DFT results

ordered Cd0.8Zn0.2S0.8Se0.2 (Imm2, no. 44) by HSE06 hybrid DFT → calculated band gap 2.0 eV
SrLi2Na2P2 (R-3m, no. 166) by HSE06 hybrid DFT → calculated band gap 1.8 eV
MoTa4C4(100) surface (I4/m, no. 87), thickness t = 6.9 Å by r2SCAN meta-GGA → calculated band gap 0.0 eV
dinickel silicide(10-10) surface (P-62m, no. 189), thickness t = 16.6 Å by HSE06 hybrid DFT → calculated band gap 0.0 eV; vs experiment: bulk Ni2Si (Pnma): band gap = 0 eV (metallic, no gap)
Ge2Si (P-3m1), (10-10) surface, 6.8 Å film, hydrogen-capped by HSE06 hybrid DFT → calculated band gap 2.1 eV
MoNb4 (I4/m, no. 87) by HSE06 hybrid DFT → calculated band gap 0.0 eV
ordered In0.2Al0.4Ga0.4P0.6As0.4 (Cm, no. 8) by HSE06 hybrid DFT → calculated band gap 2.2 eV
Nb2Co2In (P4/mbm), (101) surface, 5.6 Å film by r2SCAN meta-GGA → calculated band gap 0.0 eV
Ni3Ti5(110) surface (P4/mmm, no. 123), thickness t = 4.2 Å by DFT (PBEsol) → calculated band gap 0.0 eV
ordered Na0.5Li0.5O(11-20) surface (P63/mmc, no. 194), thickness t = 4.9 Å by r2SCAN meta-GGA → calculated band gap 2.2 eV
GaCuZr(11-20) surface (P-6m2, no. 187), thickness t = 8.3 Å by HSE06 hybrid DFT → calculated band gap 0.0 eV
Ni2ZrLaGe2 (P-3m1, no. 164) by DFT (PBEsol) → calculated band gap 0.0 eV
Ba2LaAg6 (P6/mmm), (10-10) surface, 21.6 Å film by HSE06 hybrid DFT → calculated band gap 0.0 eV
InSc2N3(010) surface (Pmmn, no. 59), thickness t = 6.8 Å by WC → calculated band gap 1.1 eV
In3Se4(110) surface (C2/m, no. 12), thickness t = 3.8 Å by HSE03 (remark: doubtful: a missing or small moment may come from starting with too little spin, or none) → calculated band gap 0.0 eV; vs experiment: In3Se4 (phase not stated): optical gap = 0.55 eV (approximate, self-doped n-type)
CaBa2B2Se3S3 (P1, no. 1) by HSE06 hybrid DFT → calculated band gap 2.9 eV
Sn2InAg3(010) surface (Cmcm, no. 63), thickness t = 8.5 Å by HSE06 hybrid DFT → calculated band gap 0.0 eV
SnCu2Ca2(010) surface (C2/c, no. 15), thickness t = 11.2 Å by HSE06 hybrid DFT → calculated band gap 0.0 eV
Cu2CaO3 (Pmmn, no. 59) by r2SCAN meta-GGA → calculated band gap 0.0 eV
AuSr2N (R3m, no. 160) by DFT-LDA → calculated band gap 0.5 eV
PtMo2C(10-10) surface (P-3m1, no. 164), thickness t = 5.0 Å by v2-sregTM → calculated band gap 0.0 eV
AlSiTe (R-3m, no. 166), sheet, number of layers: 1 by HISS+SOC → calculated band gap 2.3 eV
ZnRh5Mo4(101) surface (P4/mmm, no. 123), thickness t = 5.4 Å by r2SCAN meta-GGA → calculated band gap 0.0 eV
Fe4Pt2Pd3 (C2/m), (001) surface, 15.3 Å film by r²SCAN+rVV10 → calculated band gap 0.0 eV
Sn2Te5(010) surface (C2/m, no. 12), thickness t = 4.3 Å by HSE06 hybrid DFT → calculated band gap 1.6 eV
Mg2CaP2O8(10-11) surface (P-3, no. 147), thickness t = 3.8 Å by HSE06 hybrid DFT → calculated band gap 6.2 eV
Ni5GeAs2, (001) film, about 11 Å thick (on the ordered crystal's own axes) by PBEsol+DMFT → calculated band gap 0.0 eV
ordered Si0.5Ge0.5(0001) surface (P-6m2, no. 187), 12.9 Å film with H-terminated surfaces by HSE06@PBE → calculated band gap 1.3 eV; vs experiment: Si0.5Ge0.5 (alloy, amorphous): optical gap = 1.45 eV (film, hydrogenated a-Si,Ge:H, about 50 at.% Ge, glow discharge, Tauc plot)
ordered Zr0.5Ti1.5N (Amm2, no. 38) by r2SCAN meta-GGA → calculated band gap 0.0 eV
ordered GaP0.4As0.2Sb0.4(100) surface (Imm2, no. 44), thickness t = 8.1 Å by HSE06 hybrid DFT → calculated band gap 1.2 eV
Y2CaAs2(100) surface (P4/mbm, no. 127), thickness t = 11.6 Å by optB88-vdW → calculated band gap 0.0 eV
NiCo2Fe (R3m, no. 160) by DFT (PBEsol) → calculated band gap 0.0 eV